4H-carborundum (space group P6_3mc), boron–magnesium defect pair (B_Si–Mg_Si), 4H polytype, charge 0, spin 3/2, on the quasi-cubic site of Si and the quasi-cubic site of Si, about C1 symmetry, nucleus: C with 1 B at 1.67 Å, 2 Si at 1.88 to 1.89 Å and 1 Mg at 2.12 Å, with the most spin
functional: r2SCAN on HSE06 geometries
remark: the ground state is unsure
local spin population from Voronoi analysis: 0.551 electrons

monoclinic hafnium dioxide, lutetium–titanium defect pair (Lu_Hf–Ti_Hf), charge 0, spin 1/2, about C1 symmetry, nucleus: Hf with 7 O at 2.04 to 2.27 Å, 2.27 Å from the atom with the most spin
functional: DD-PBE0 on HSE06 geometries
local spin population from Voronoi analysis: -0.010 electrons